Simulation summary

According to r2SCAN meta-GGA, the potassium molybdenum selenide KMoSe2 (Cmmm, No. 65) (treated as non-magnetic) has a cell volume per atom of 27.1 Å3/atom. At the r2SCAN meta-GGA level, the gadolinium palladium germanide GdPd2Ge2 (I4/mmm, No. 139) shows a ΔE for Gd(s) release of 2.44 eV/atom. At the r2SCAN meta-GGA level, the manganese niobium oxide MnNbO4 (C2/m, No. 12) shows a formation energy per atom of -2.54 eV/atom. At the r2SCAN meta-GGA level, NaPF6 (P312) shows a magnetic moment of 0.00 μB/atom. According to r2SCAN meta-GGA, the Y-Tl compound YTl (P4/mmm, No. 123) (treated as non-magnetic) has a density of 9.06 g/cm³, a cohesive energy per atom of 3.56 eV/atom and a D(E_F) of 0.691 per eV per atom. According to r2SCAN+U, the chromium hafnium fluoride CrHfF6 (P-1, No. 2) has a theoretical E_g (direct) of 1.98 eV. At the r2SCAN meta-GGA level, the samarium yttrium bismuth antimonide Sm2Y2BiSb (I4mm, No. 107) shows a formation energy per atom of -0.88 eV/atom. At the r2SCAN+rVV10 level, cubic rubidium hexabromostannate(IV) shows a formation energy per atom of -1.40 eV/atom. According to HSE06 hybrid DFT, the rubidium platinum telluride RbPt2Te3 (R-3m, No. 166) has a theoretical E_g (direct) of 0.99 eV. At the r2SCAN meta-GGA level, the lithium lanthanum arsenide LiLaAs2 (P21/m, No. 11) shows a bulk elastic modulus of 61 GPa. According to r2SCAN meta-GGA, Na2LiCuS2 (P4/nmm) has a magnetic moment of 0.00 μB/atom. At the r2SCAN+rVV10 level, the scandium uranium sulfide Sc5U3S8 (R-3m, No. 166) shows a largest local moment of 2.24 Bohr magnetons, a net magnetization of 0.32 T, a Fermi-level spin polarization magnitude of 33 % and an energetic preference for ferromagnetism over the lowest-lying alternative ordering of 6 meV per magnetic atom. At the r2SCAN meta-GGA level, EuGdN2 (P4/mmm) shows a magnetic moment of 3.25 μB/atom. At the r2SCAN meta-GGA level, the strontium osmium oxide SrOs2O6 (R32, No. 155) shows a largest altermagnetic band splitting of 0.10 eV and an energy gain of the most stable altermagnetic configuration over the lowest non-altermagnetic one of 97.7 meV per magnetic atom. At the r2SCAN meta-GGA level, NaBe2AlO4 (P-3m1) shows a formation energy per atom of -2.83 eV/atom. At the r2SCAN+rVV10 level, NaTl4O2I (C2/c, No. 15) shows a G of 7 GPa and a tensile modulus of 20 GPa. At the HSE06 hybrid DFT level, NaPbNbTcO6 (Cm) shows a cell volume per atom of 12.2 Å3/atom. According to r2SCAN+U+rVV10, the silver iron chloride Ag2FeCl4 (I-42m, No. 121) has a largest local moment of 3.51 Bohr magnetons, a net magnetization of 0.00 T and an energetic preference for ferromagnetism over the lowest-lying alternative ordering of -1 meV per magnetic atom. According to a test of r2SCAN's magnetic order (no splitting calculated), double perovskite LiSm2IrO6 has a HSE06 mean altermagnetic band splitting of 0.000 eV. At the PBEsol+U+V level, the magnesium iron oxide MgFeO3 (R3, No. 146) (element: Fe) shows a mean Hubbard parameter U from linear-response calculations of 7.16 eV, an average intersite interaction V with the ligands from linear-response theory of 1.32 eV and a PBEsol+U+V d-orbital weight at the VBM of 12 %. At the r2SCAN+rVV10 level, the calcium mercury iodide CaHgI3 (P-31m, No. 162) shows a density of 5.18 g/cm³, an E_compound − E_competing phases of 107 meV atom⁻¹ and a cohesive energy per atom of 2.58 eV/atom. At the r2SCAN+rVV10 level, cobalt(III) oxide hydroxide (Pmn21, No. 31) (treated as non-magnetic) shows a theoretical E_g of 1.20 eV. At the HSE06 hybrid DFT level, TlAg5S3 (P63/mcm) shows a magnetic moment of 0.00 μB/atom. Experimentally, SiO2 (amorphous, fused silica) has a band gap of 9.0 eV (298 K). At the r2SCAN+rVV10 level, silicon(IV) oxide (C2/m, No. 12) (treated as non-magnetic) shows a theoretical E_g of 5.80 eV. According to r2SCAN meta-GGA, the sodium zinc indium selenide NaZn2InSe4 (I-4, No. 82) has a formation energy per atom of -0.88 eV/atom. At the DFT (PBE) level, the rhodium palladium silicide Rh2PdSi (Pnma, No. 62) shows a cell volume per atom of 14.0 Å3/atom. According to r2SCAN meta-GGA, BaCu2O4 (Cmmm) has a cell volume per atom of 16.4 Å3/atom. At the DFT (PBE) level, the magnesium nickel hydride MgNi11H6 (P-3m1, No. 164) shows a largest local moment of 0.14 Bohr magnetons, a net magnetization of 0.09 T, a Fermi-level spin polarization magnitude of 33 % and an energetic preference for ferromagnetism over the lowest-lying alternative ordering of 1 meV per magnetic atom. At the r2SCAN meta-GGA level, La3FeO6 (Cmc21) shows a largest local moment of 3.62 Bohr magnetons, a net magnetization of 0.37 T and an energetic preference for ferromagnetism over the lowest-lying alternative ordering of 1 meV per magnetic atom. At the r2SCAN meta-GGA level, Ba2MnIF5 (C2/m, No. 12) shows a density of 4.87 g/cm³, an E_compound − E_competing phases of 67 meV atom⁻¹ and a cohesive energy per atom of 4.80 eV/atom. At the HSE06 hybrid DFT level, BAsO3 (R3) shows a theoretical E_g (direct) of 6.16 eV. According to DFT (PBE), the promethium samarium nitride PmSmN2 (R-3m, No. 166) (compare: mixture) (remark: 4f levels left out) has a DFT-PBE energy gap E_g of 0.00 eV.